First-principles data

When BiTaK2O6 (space group No. 123) is calculated with DFT-PBE, the modulus of rigidity (Hill average) is 90.83 GPa, the VRH-averaged elastic modulus E is 215.1 GPa, the elastic modulus C11 is 301.6 GPa, the elastic modulus C12 is 37.14 GPa, the elastic modulus C13 is 23.34 GPa and the elastic modulus C33 is 254.2 GPa.